First-principles data

Within r²SCAN+rVV10, the band of the bend of OH bonded to Si (the higher in wavenumber of 2 such; one mode per cell) at the reacting site before the step O-Ru(C5H5)* + HCOOH → O-Ru(O2CH)* + CpH (earlier: RuCp2 binds at O-H and loses Cp as CpH) on (101) surface of α-cristobalite SiO2 with 4.9 Q³ silanols/nm² (cell covering 1.6 square nanometres) (remark: such values missed their lab check in r2SCAN+rVV10) is found to have a harmonic normal-mode frequency of 1047 1/cm. The band of the Mo-O stretch of O bonded to Mo and W (mixed with the W-O stretch of O bonded to Mo and W; one mode per cell) at the reacting site after the step MoO2Cl2 → MoO2Cl* + Cl* on bare W(110) surface (cell covering 1.1 square nanometres) was studied in DFT-PBEsol (remark: such values missed their lab check in r2SCAN+rVV10; the product may have lower forms), where its harmonic normal-mode frequency equals 646 1/cm. The band of the Ge-Si stretch of SiH bonded to two Cl and Ge (one mode per cell) at the reacting site after the step SiH2Cl2(g) → SiHCl2* + H* (at the two atoms of one dimer (bare Ge and bare Ge)) on clean Si(001)-(2×1) surface (cell covering 2.4 square nanometres) was studied in rev-vdW-DF2 (remark: the product may have lower forms), where its harmonic normal-mode frequency equals 338 1/cm. The band of the rock of CH3 bonded to two Zn (the higher in wavenumber of 2 such; one mode per cell) at the reacting site after the step AlMe2* → AlMe* + Me* (earlier: AlMe3 monomer dissociates at its bond to Me) on a-InGaZnO4, bare surface (cell covering 1.2 square nanometres) was studied in r²SCAN+rVV10 (remark: such values missed their lab check in r2SCAN+rVV10; one small patch, and a learned potential made the glass; the product may have lower forms), where its harmonic normal-mode frequency equals 690 1/cm and its vibrational wavenumber in the harmonic approximation with hydrogen exchanged for deuterium equals 524 1/cm. Within rev-vdW-DF2, the band of the Si-O stretch of OH bonded to Si (4 modes per cell) at the reacting site before the step O-H* + Hf(NMe2)4 → O-Hf(NMe2)3* + HNMe2 on (0001)-oriented β-Si3N4 with 6.0 OH and 6.0 NH surface species per nm² (cell covering 1.5 square nanometres) (remark: such values missed their lab check in r2SCAN+rVV10) is found to have an intensity-weighted band center in the harmonic approximation of 890 1/cm. Within PBEsol at r²SCAN's lattice, a nearest-neighbor V_Hf–H_i pair in polar orthorhombic HfO2 (Pca21) (charge -1, C1 symmetry, local vibrational mode: the highest of 3, mainly a stretch of O-H) is found to have a mode frequency (harmonic) of 3262 1/cm. The band of the symmetric Mo-F stretch of F bonded to three Mo (one mode per cell) at the reacting site after the step WF6 → WF5* + F* on bare Mo(110) (1.1 nm² cell) was studied in r²SCAN+rVV10 (remark: such values missed their lab check in r2SCAN+rVV10; the product may have lower forms), where its harmonic normal-mode frequency equals 412 1/cm. Within HSE06 at r²SCAN's lattice, a nearest-neighbor Hf_La–H_i pair in hexagonal La2O3 (P-3m1) (charge +2, C1 symmetry, local vibrational mode: the highest of 3 found about its light atoms, mainly a stretch of O-H) (remark: rough, as the stretch pulls hard on its neighbours) is found to have a mode frequency (harmonic) of 3260 1/cm. A nearest-neighbor N_As–Si_As pair in AsGa (charge -1, Cs symmetry, local vibrational mode: the 3rd highest of 6) was studied in HSE06 at r²SCAN's lattice, where its harmonic vibrational frequency (64-site supercell, single k-point) equals 436 1/cm. Within DFT (r2SCAN), a nearest-neighbor Al_Mg–B_Mg pair in MgO (charge +2, Cs symmetry, local vibrational mode: the 4th highest of 4) (remark: its lab check passed, but had no case like this) is found to have a mode frequency (harmonic) of 758 1/cm and a harmonic local-mode frequency with boron-10 substituted for the defect's boron-11 atom of 779 1/cm. Within hybrid DFT (HSE06), a nearest-neighbor Al_Ge–As_Ge pair in Ge (at the measured lattice, charge 0, C3v symmetry, local vibrational mode: the 2nd highest of 2, mainly a stretch of As-Al) is found to have a harmonic vibrational frequency (64-site supercell, single k-point) of 349 1/cm.